First-principles data

compound & symmetry & system & method & result \\
\hline
NbPtGa & F-43m & - & r²SCAN & first moment of the normalized niobium partial phonon density of states 205 cm-1; first moment of the normalized platinum partial phonon density of states 136 cm-1; first moment of the normalized gallium partial phonon density of states 176 cm-1 \\
NbP4O12 & C2/c & - & r²SCAN & phonon free energy Fph(50 K) 100 meV/atom; phonon free energy Fph(100 K) 98 meV/atom; phonon free energy Fph(200 K) 91 meV/atom; phonon free energy Fph(298 K) 78 meV/atom; phonon free energy Fph(600 K) 7 meV/atom; phonon free energy Fph(1000 K) -136 meV/atom \\
InCrF6 & R-3 & - & HSE06 & electronic dielectric constant 2.33; optical index n 1.53; birefringence δ 0.019; R (below Eg) 0.043; high-frequency polarizability α∞ 7.67 Å³ per formula unit \\
Ti5Ge3O & P6_3/mcm & - & r²SCAN & compressive thermal stress along a per unit temperature rise in a fixed cell at 300 K 4.3 MPa/K; b-axis thermal pressure coefficient at 300 K 4.3 MPa/K; thermal pressure slope ∂Pth/∂T along c at 300 K 5.5 MPa/K \\
InSe3 & P1 & - & r2SCAN+rVV10 & mean atomic volume 28.9 Å3/atom \\
Li2Ca2Si2O7 & P6_122 & - & r²SCAN & rms vibrational amplitude of lithium along a single axis at T = 0 K 0.081 Å; rms vibrational amplitude of calcium along a single axis at T = 0 K 0.051 Å; rms vibrational amplitude of silicon along a single axis at T = 0 K 0.041 Å; rms vibrational amplitude of oxygen along a single axis at T = 0 K 0.058 Å \\
ScPSe4 & C2/m & for T = 300 K & r2SCAN+rVV10 & 50% quantile of the κL-weighted phonon frequency distribution 34 cm-1; 90% quantile of the κL-weighted phonon frequency distribution 128 cm-1 \\
K4ZnAs2 & R-3m & - & r2SCAN+rVV10 and r2SCAN & conduction-band Fröhlich electron–phonon coupling constant 1.32; electron polaron binding energy 24 meV; electron polaron effective mass 0.33 m_0; dimensionless Fröhlich hole–phonon coupling constant 4.66; hole polaron binding energy 87 meV; mean longitudinal optical phonon energy 18 meV \\